Calculated properties

r2SCAN+rVV10 shifted to the HSE06 gap gives Rb3BaMg2Cl9 (space group P-3m1) a photon energy at which the direct absorption coefficient reaches 1 μm⁻¹ of 6.36 eV, a theoretical blueshift of the absorption onset from the bandgap of 0.40 eV, a photon energy at which the direct absorption coefficient reaches 10 μm⁻¹ of 7.19 eV, an α$_{dir}$(589 nm) of 0.00 per μm and an ideal solar cell efficiency for a 0.5 μm thick absorber with direct absorption only of 0.0 %.
r2SCAN shifted to the HSE06 gap predicts that calcium hafnium oxide (CaHf$_{15}$O$_{31}$) (space group P1, #1) has a photon energy at which the direct absorption coefficient reaches 1 μm⁻¹ of 5.19 eV, a theoretical blueshift of the absorption onset from the bandgap of 0.19 eV, a photon energy at which the direct absorption coefficient reaches 10 μm⁻¹ of 6.47 eV, an α$_{dir}$(589 nm) of 0.00 per μm and an ideal solar cell efficiency for a 0.5 μm thick absorber with direct absorption only of 0.0 %.
r2SCAN+rVV10 shifted to the HSE06 gap gives F$_{58}$P$_6$Pb$_3$Xe$_{11}$ (space group C2/m, #12) a photon energy at which the direct absorption coefficient reaches 1 μm⁻¹ of 4.48 eV, a theoretical blueshift of the absorption onset from the bandgap of 0.06 eV, a photon energy at which the direct absorption coefficient reaches 10 μm⁻¹ of 4.61 eV, an α$_{dir}$(589 nm) of 0.00 per μm and an ideal solar cell efficiency for a 0.5 μm thick absorber with direct absorption only of 0.0 %.
r2SCAN shifted to the HSE06 gap predicts that potassium zinc tin oxide (K$_2$ZnSnO$_4$) (space group I$\bar{4}$, #82) has a photon energy at which the direct absorption coefficient reaches 1 μm⁻¹ of 3.50 eV, a theoretical blueshift of the absorption onset from the bandgap of 0.04 eV, a photon energy at which the direct absorption coefficient reaches 10 μm⁻¹ of 4.30 eV, an α$_{dir}$(589 nm) of 0.00 per μm and an ideal solar cell efficiency for a 0.5 μm thick absorber with direct absorption only of 1.2 %.
r2SCAN shifted to the HSE06 gap gives dilithium acetylide (space group Immm, #71) a photon energy at which the direct absorption coefficient reaches 1 μm⁻¹ of 4.84 eV, a theoretical blueshift of the absorption onset from the bandgap of 0.11 eV, a photon energy at which the direct absorption coefficient reaches 10 μm⁻¹ of 5.17 eV, an α$_{dir}$(589 nm) of 0.00 per μm and an ideal solar cell efficiency for a 0.5 μm thick absorber with direct absorption only of 0.0 %.
r2SCAN+U shifted to the HSE06 gap predicts that RaMn2O4 (space group P21/m) has a photon energy at which the direct absorption coefficient reaches 1 μm⁻¹ of 3.92 eV, a theoretical blueshift of the absorption onset from the bandgap of 0.76 eV, a photon energy at which the direct absorption coefficient reaches 10 μm⁻¹ of 4.85 eV, an α$_{dir}$(589 nm) of 0.00 per μm and an ideal solar cell efficiency for a 0.5 μm thick absorber with direct absorption only of 0.8 %.
r2SCAN shifted to the HSE06 gap gives Al$_2$AmCmO$_6$ (space group Imm2, #44) a photon energy at which the direct absorption coefficient reaches 1 μm⁻¹ of 3.15 eV, a theoretical blueshift of the absorption onset from the bandgap of 0.39 eV, a photon energy at which the direct absorption coefficient reaches 10 μm⁻¹ of 3.24 eV, an α$_{dir}$(589 nm) of 0.00 per μm and an ideal solar cell efficiency for a 0.5 μm thick absorber with direct absorption only of 2.6 %.
r2SCAN+rVV10 shifted to the HSE06 gap gives Cs3TlO3 (space group C2/m) a photon energy at which the direct absorption coefficient reaches 1 μm⁻¹ of 3.21 eV, a theoretical blueshift of the absorption onset from the bandgap of 0.16 eV, a photon energy at which the direct absorption coefficient reaches 10 μm⁻¹ of 3.58 eV, an α$_{dir}$(589 nm) of 0.00 per μm and an ideal solar cell efficiency for a 0.5 μm thick absorber with direct absorption only of 2.6 %.
r2SCAN+rVV10 shifted to the HSE06 gap predicts that C10H14N2O5 (space group P1) has a photon energy at which the direct absorption coefficient reaches 1 μm⁻¹ of 4.45 eV, a theoretical blueshift of the absorption onset from the bandgap of 0.01 eV, a photon energy at which the direct absorption coefficient reaches 10 μm⁻¹ of 4.49 eV, an α$_{dir}$(589 nm) of 0.00 per μm and an ideal solar cell efficiency for a 0.5 μm thick absorber with direct absorption only of 0.0 %.
r2SCAN+rVV10 shifted to the HSE06 gap predicts that C$_4$H$_8$Cl$_4$N$_3$O$_2$P$_3$ (space group Cc, #9) has a photon energy at which the direct absorption coefficient reaches 1 μm⁻¹ of 6.22 eV, a theoretical blueshift of the absorption onset from the bandgap of 0.44 eV, a photon energy at which the direct absorption coefficient reaches 10 μm⁻¹ of 7.43 eV, an α$_{dir}$(589 nm) of 0.00 per μm and an ideal solar cell efficiency for a 0.5 μm thick absorber with direct absorption only of 0.0 %.
r2SCAN+U shifted to the HSE06 gap predicts that cesium manganese fluoride (Cs$_4$Mn$_3$F$_{10}$) (space group I4/mmm, #139) has a photon energy at which the direct absorption coefficient reaches 1 μm⁻¹ of 6.58 eV, a theoretical blueshift of the absorption onset from the bandgap of 0.97 eV, a photon energy at which the direct absorption coefficient reaches 10 μm⁻¹ of 7.62 eV, an α$_{dir}$(589 nm) of 0.00 per μm and an ideal solar cell efficiency for a 0.5 μm thick absorber with direct absorption only of 0.0 %.
r2SCAN+rVV10 shifted to the HSE06 gap gives BrHILa (space group R3m, #160) a photon energy at which the direct absorption coefficient reaches 1 μm⁻¹ of 4.40 eV, a theoretical blueshift of the absorption onset from the bandgap of 0.08 eV, a photon energy at which the direct absorption coefficient reaches 10 μm⁻¹ of 4.70 eV, an α$_{dir}$(589 nm) of 0.00 per μm and an ideal solar cell efficiency for a 0.5 μm thick absorber with direct absorption only of 0.0 %.
r2SCAN+rVV10 shifted to the HSE06 gap gives KLiBaCl4 (space group P21/m) a photon energy at which the direct absorption coefficient reaches 1 μm⁻¹ of 6.75 eV, a theoretical blueshift of the absorption onset from the bandgap of 0.35 eV, a photon energy at which the direct absorption coefficient reaches 10 μm⁻¹ of 7.37 eV, an α$_{dir}$(589 nm) of 0.00 per μm and an ideal solar cell efficiency for a 0.5 μm thick absorber with direct absorption only of 0.0 %.
r2SCAN+rVV10 shifted to the HSE06 gap gives C$_{14}$H$_{14}$CuN$_4$O$_8$ (space group P$\bar{1}$, #2) a photon energy at which the direct absorption coefficient reaches 1 μm⁻¹ of 4.49 eV, a theoretical blueshift of the absorption onset from the bandgap of 0.41 eV, a photon energy at which the direct absorption coefficient reaches 10 μm⁻¹ of 5.22 eV, an α$_{dir}$(589 nm) of 0.00 per μm and an ideal solar cell efficiency for a 0.5 μm thick absorber with direct absorption only of 0.0 %.
r2SCAN shifted to the HSE06 gap gives Cu$_2$H$_3$KO$_{10}$Se$_2$ (space group C2/m, #12) a photon energy at which the direct absorption coefficient reaches 1 μm⁻¹ of 3.98 eV, a theoretical blueshift of the absorption onset from the bandgap of 0.10 eV, a photon energy at which the direct absorption coefficient reaches 10 μm⁻¹ of 4.39 eV, an α$_{dir}$(589 nm) of 0.00 per μm and an ideal solar cell efficiency for a 0.5 μm thick absorber with direct absorption only of 0.0 %.
r2SCAN shifted to the HSE06 gap predicts that lithium protactinium sulfide (Li$_5$PaS$_5$) (space group C2/m, #12) has a photon energy at which the direct absorption coefficient reaches 1 μm⁻¹ of 3.04 eV, a theoretical blueshift of the absorption onset from the bandgap of 0.02 eV, a photon energy at which the direct absorption coefficient reaches 10 μm⁻¹ of 3.13 eV, an α$_{dir}$(589 nm) of 0.00 per μm and an ideal solar cell efficiency for a 0.5 μm thick absorber with direct absorption only of 4.1 %.